Computed values

At the HSE06 hybrid DFT level, orthorhombic In5P2AsSb2(100) surface (space group Imm2) (4.4 Å thick film) shows a conduction band minimum below the vacuum level of 3.4 eV.
According to DFT-LDA, monoclinic AgTeI(010) surface (space group C2/m) (4.2 Å thick film) has a conduction band minimum below the vacuum level of 5.1 eV.
At the r2SCAN meta-GGA level, tetragonal VNbO4(100) surface (space group P-421m) (9.4 Å thick film) shows a conduction band minimum below the vacuum level of 5.1 eV.
At the GAM level, Cr substituting for W in a sheet of WMo2S6 (1 in 4) shows a conduction band minimum below the vacuum level of 4.4 eV.
According to HISS, monoclinic In4GaP2As3(100) surface (space group C2) (9.3 Å thick film) has a conduction band minimum below the vacuum level of 3.4 eV.
At the HSE06 hybrid DFT level, a free-standing 2D crystal of Mo2Te2SeS (remark: doubtful) shows a conduction band minimum below the vacuum level of 3.7 eV.
At the r2SCAN+D3(BJ) level, a free-standing 2D crystal of monoclinic InSbS (space group C2/m) (number of layers: 2) shows a conduction band minimum below the vacuum level of 3.7 eV.
At the rev-vdW-DF2 level, a sheet of CoCl3 (space group R-3) (2 layers) shows a conduction band minimum below the vacuum level of 5.6 eV.
According to GGA-PBEsol, the (10-10) surface of RbAgF2 (space group R-3m) (7.1 Å film) has a conduction band minimum below the vacuum level of 3.1 eV.
According to HSE12, a (10-10)-oriented film of Na3Ba3AsSb2 (≈7-Å-thick layer with the outermost Ba substituted by Sr, indices in the ordered crystal's lattice basis) has a conduction band minimum below the vacuum level of 2.9 eV.
At the HISS level, the (11-20) surface of GdCuO2 (space group R-3m) (7.2 Å film) shows a conduction band minimum below the vacuum level of 1.3 eV.
At the r2SCAN meta-GGA level, the (10-10) surface of alpha-UO3 (space group P-3m1) (9.8 Å film) shows a conduction band minimum below the vacuum level of 5.8 eV.
At the HSE06+D3 level, a free-standing 2D crystal of monoclinic Hf3Zr2Se10 (space group C2/m) (1 ML) shows a conduction band minimum below the vacuum level of 4.9 eV.
At the DFT-LDA level, tetragonal AlB2N2P(100) surface (space group I-4m2) (5.9 Å thick film) (remark: doubtful: the cells may differ in a second way, such as a distortion that only some of them made, so their differences needn't come from the stated change) shows a conduction band minimum below the vacuum level of 4.3 eV.
At the r2SCAN meta-GGA level, a (110) film of TiMoGe4 (about 8 Å thick (on the ordered crystal's own axes)) shows a conduction band minimum below the vacuum level of 4.3 eV.
At the TM level, the (11-20) surface of AlGeP (space group P3m1) (9.8 Å film) shows a conduction band minimum below the vacuum level of 4.7 eV.
At the r2SCAN+D3(BJ) level, a free-standing 2D crystal of orthorhombic AuHS (space group Aem2) (number of layers: 3) shows a conduction band minimum below the vacuum level of 2.8 eV.
According to GGA-PBEsol, monoclinic In3Al2P5(010) surface (space group C2/m) (3.7 Å thick film) has a conduction band minimum below the vacuum level of 4.7 eV.
At the r2SCAN meta-GGA level, the (110) surface of PbClBr (space group Pnma) (3.9 Å film) shows a conduction band minimum below the vacuum level of 3.6 eV.
At the HSE12s+SOC level, trigonal GaBNP(11-20) surface (space group P3m1) (7.9 Å thick film) shows a conduction band minimum below the vacuum level of 3.5 eV.
At the optPBE-vdW level, orthorhombic K2LiInAs2(110) surface (space group Cmce) (4.9 Å thick film) shows a conduction band minimum below the vacuum level of 2.9 eV.
At the r2SCAN meta-GGA level, tetragonal K4OBr2(100) surface (space group I4/mmm) (7.7 Å thick film) shows a conduction band minimum below the vacuum level of 1.4 eV.
According to r2SCAN meta-GGA, a free-standing 2D crystal of Hf2TiS4Se2 has a conduction band minimum below the vacuum level of 5.5 eV.
According to HSE06 hybrid DFT, the (100) surface of Mg3Hg2Se5 (space group I-4m2) (8.5 Å film) has a conduction band minimum below the vacuum level of 4.1 eV.